Simulation summary

acac* + NH$_3$* → Hacac* + NH$_2$* on Ni(111) (Hacac: acetylacetone (enol), acac: acetylacetonate) was studied in harmonic transition-state theory on r²SCAN+rVV10//rev-vdW-DF2 (remark: the same calculation in rev-vdW-DF2 missed its lab check on barriers), where its log10 of the forward rate constant in s⁻¹ (200 °C, per site at unit coverages) equals 3.1, its log10 of the forward rate constant in s⁻¹ (300 °C, per site at unit coverages) equals 4.6, its log10 of the forward rate constant in s⁻¹ (400 °C, per site at unit coverages) equals 5.7 and its log10 of the backward rate constant in s⁻¹ (300 °C, per site at unit coverages) equals 10.8.